First-principles data

With r2SCAN+rVV10, we obtain for CF3COOH adsorbed on hydroxylated α-Al2O3(0001), with 15.3 bridging OH per nm² (coverage 0.73 per nm², intact) (remark: partly dissociated, with a bond stretched by over 18%) a min. d(H–O), adsorbate H to surface O of 1.22 Å, a shortest hydrogen-to-acceptor distance, O-H···O, with the H from the adsorbate of 1.22 Å, a largest change in oxygen-hydrogen bond length on adsorption of 0.219 Å, a largest change in carbon-oxygen bond length on adsorption of -0.057 Å and a largest change in carbon-fluorine bond length on adsorption of 0.006 Å.
With r2SCAN+rVV10, we obtain for atomic H adsorbed on the clean RuO<sub>2</sub>(110) surface (coverage 0.85 per nm²) (remark: the slab's magnetism is unchecked; the slab's magnetism is probably much exaggerated) a min. d(H–O), adsorbate H to surface O of 0.96 Å.